r2SCAN+SOC run on Ti2WRu (P4/mmm, #123), point defect Pd_{Ru}, x_Pd = 10% finished: density of states within about 0.4 eV of the Fermi level = 0.744 states/eV per atom
DFT-PBEsol run on Al4Zr2C5 (C2/m), Cu substituting for Al (site 2 of 2), 1 in 12 (remark: doubtful: it relaxed to a cell whose proportions differ from the given one's by over 8%) finished: density of states within about 0.4 eV of the Fermi level = 0.260 states/eV per atom